NaTa2Sb in P4/nmm was studied in r²SCAN+rVV10, where its heat of formation equals -0.20 eV per atom. Within r²SCAN, K2PaTaO6 in Fm-3m is found to have a heat of formation of -3.14 eV per atom. A (101)-oriented surface of Pt2SmGe in Pnma was studied in RPBE (remark: relaxed again to a volume 9% larger than its try's), where its adsorption energy of atomic oxygen at the GGA-RPBE level equals -0.41 eV, its CO adsorption energy (RPBE) equals -1.06 eV and its RPBE adsorption energy difference ΔE_O − ΔE_CO equals 0.64 eV. Within r²SCAN, Ta3Fe5Be2 in P4/mbm is found to have an average volume per atom of 12.1 Å3/atom. ScRhGe in Pnma, orthorhombic was studied in r²SCAN, where its K<sub>0</sub> equals 147 GPa. BiCu<sub>2</sub>SbS<sub>4</sub> in P3m1, trigonal was studied in HSE06, where its calculated bandgap equals 0.89 eV. Within r²SCAN, the H interstitial in ordered NiGa<sub>0.75</sub>Al<sub>0.25</sub> in Im-3m, cubic is found to have a H–host binding energy for a single guest atom of -0.95 eV, a ΔV on adding one H atom of 4.0 Å^3 and a change in total magnetization of the cell upon insertion of one H atom of 0.00 Bohr magnetons. Within the study of a defect (r²SCAN, against HSE06's band edges, with one trapped carrier's self-interaction removed), an O monovacancy in pseudobrookite-type magnesium dititanate is found to have a ΔH<sub>f</sub> of the defect at E<sub>F</sub> = E<sub>VBM</sub> + E<sub>g</sub>/2 in its most favorable growth limit of -1.26 eV. lanthanum(III) molybdate (La<sub>2</sub>Mo<sub>3</sub>O<sub>12</sub>) in C2/c, monoclinic was studied in r²SCAN, where its K<sub>0</sub> equals 59 GPa. Within r²SCAN, Hf<sub>9</sub>N<sub>10</sub>H<sub>2</sub> in P-1, triclinic is found to have a surface energy of the most stable facet and termination of 1.21 J m⁻² and a work function Φ for the most stable facet and termination of 2.91 eV. MnFe<sub>2</sub>Ge<sub>2</sub> in Pmma, orthorhombic was studied in r²SCAN, where its net spin moment equals 0.00 μ_B/atom. Pb<sub>2</sub>BeSi<sub>2</sub>O<sub>7</sub> in P-42<sub>1</sub>m, tetragonal was studied in r²SCAN, where its shear elastic modulus equals 50 GPa and its Young's modulus of elasticity equals 128 GPa. BaSrCuGaO<sub>3</sub>Se in P4/nmm, tetragonal was studied in r²SCAN+rVV10, where its average volume per atom equals 15.8 Å3/atom. Within r²SCANh, CsNaSr6Nb16O32 in Pm is found to have a mass density of 5.76 g/cm3 and an E<sub>hull</sub> (compound itself excluded from the hull) of 27 meV per atom. Within r²SCAN+rVV10, Ta<sub>2</sub>Co<sub>2</sub>AlSb in I-42d, tetragonal is found to have an average volume per atom of 16.3 Å3/atom. (CH<sub>4</sub>)(S<sub>8</sub>) in P2, monoclinic was studied in HSE06, where its calculated bandgap equals 3.05 eV. Within r²SCAN, LiYMgN<sub>2</sub> in P3m1, trigonal is found to have a net spin moment of 0.00 μ_B/atom. The (11-20) surface of Cd3TeSe2 in P3m1 was studied in r²SCAN+rVV10, where its ionization potential (IP) equals 5.74 eV. Within r²SCAN, a neutral Se monovacancy in Sr<sub>3</sub>Cd<sub>2</sub>P<sub>2</sub>Se<sub>2</sub> in R-3m, rhombohedral is found to have a vacancy-induced Δμ<sub>tot</sub> of 0.00 Bohr magnetons. RbZn<sub>3</sub>GaS<sub>5</sub> in C2/c, monoclinic was studied in HSE06, where its calculated direct band gap equals 3.45 eV. manganese(II) niobate (MnNb<sub>2</sub>O<sub>6</sub>) in P2<sub>1</sub>/c, monoclinic was studied in r²SCAN, where its K<sub>0</sub> equals 101 GPa. A single oxygen impurity atom in MgSc<sub>4</sub>N<sub>4</sub> in I4/m, tetragonal was studied in r²SCAN, where its enthalpy of solution of O substituting for N equals -6.81 eV, its enthalpy of solution of O substituting for N at the solubility limit equals 0.20 eV and its volume change per O atom substituting for N equals -1.0 Å^3. TlIn<sub>2</sub>F<sub>7</sub>(0 1 0) surface in Cmmm, orthorhombic was studied in r²SCAN+rVV10, where its surface formation energy equals 0.46 J m⁻². Within r²SCAN, ZrZn<sub>3</sub>Al<sub>4</sub>(1 1 1) surface in P4/mmm, tetragonal is found to have a vacuum work function of 4.01 eV.